Computed values

Crystal	Symmetry	Case	Method	Remark	Result
hexagonal CoNiCu2	P-6m2, #187	-	PBEsol	-	minimum optical phonon frequency ω_min at the Γ point (imaginary modes negative) 87.21 cm-1
hexagonal YPd3Al2	P6_3/mmc, #194	cobalt substituting for palladium (Co_{Pd}) (4-fold site), 1 of 24 replaced	HSE06	doubtful: it includes the strain energy of another functional's geometry	substitutional energy 1.99 eV
orthorhombic La6Ni4N6SbP3	Amm2, #38	-	PET-OMat-S (machine-learned potential)	-	arithmetic mean of the Voigt and Reuss shear moduli 64.04 GPa; polycrystalline Young's modulus (Hill) 165.0 GPa; maximum zone-centre phonon frequency ω_max of the modelled cell 741.1 cm-1; energy of mixing ΔE_mix (reference states: La3Ni2N3P2 and La3Ni2N3Sb2, both in space group I4/mmm) 8.489 meV per atom; VRH Poisson's ratio 0.288; longitudinal wave speed cL in a polycrystal 5.568 km/s
HfZrTi2Se8	-	S substituting for Se (next to 2 Ti and 1 Zr) in a sheet, 1 in 32	PBEsol	-	work function 5.34 eV
monoclinic Zr3TiTe8	C2/m, #12	neutral tellurium monovacancy (V_{Te}) (site 3 of 4), supercell of 24 atoms	optB88-vdW	-	mean density of states in a window of roughly ±0.4 eV centred on EF 0.530 states/eV per atom
monoclinic Al2GaS3	C2/m, #12	-	PET-OMAD-S+D3(BJ) (machine-learned potential)	-	heat of formation -0.83 eV per atom
(110) tetragonal Co4PdAl5 surface	P4/mmm, #123	t_film = 4.0 Å	r²SCAN	doubtful	mean density of states in a window of roughly ±0.2 eV centred on EF 0.932 states/eV per atom
tetragonal Hf12ZrAl3	P4/mmm, #123	neutral hafnium monovacancy (V_{Hf}) (site 4 of 5), pure-element reservoirs, 32-atom supercell	PET-MAD-S 1.6 (machine-learned potential)	-	defect formation energy 2.21 eV
Cr3Pd	Pm-3n	-	PBEsol+SOC	-	mean density of states in a window of roughly ±0.4 eV centred on EF 1.347 states/eV per atom
tetragonal RuIr6Ga	P4/mmm, #123	silver substituting for ruthenium (Ag_{Ru}), 1 of 4 replaced	PBEsol	-	length of lattice vector a 3.829 Å; cell length c 7.667 Å; average nearest-neighbor distance at the 12-coordinate dopant site 2.738 Å; atomic volume change ΔΩ/Ω0 0.663 %
tetragonal Ca6HfSe6S2	I4/mmm, #139	-	PBEsol	-	volume per atom 25.7 Å^3/atom
rhombohedral ScMoO2	R-3m, #166	-	CHGNet 0.3.0 (machine-learned potential)	-	c44 13.90 GPa; VRH Poisson's ratio 0.347; longitudinal wave speed cL in a polycrystal 5.291 km/s; aggregate shear-wave velocity VS 2.562 km/s; elastic Debye temperature θD 349.8 K
Cu2GeTe3	Cm	Pt substituting for Cu, 1 in 10	HSE06	doubtful: it includes the strain energy of another functional's geometry	substitutional energy 0.58 eV
monoclinic Cs2Al2P2S	C2/m, #12	-	r²SCAN	-	heat of formation -0.98 eV per atom
(11-20) rhombohedral NaLuSe2 surface	R-3m, #166	t_film = 4.0 Å	sX-LDA	doubtful: it includes the strain energy of another functional's geometry	surface formation energy 0.68 J/m²
wolframite-type MgMoO4	-	gallium substituting for molybdenum (Ga_{Mo}), 1 of 4 replaced	DD-RSH-CAM	-	net spin magnetisation per cell 3 μB; maximum spin magnetic moment on a single atom 0.864 μB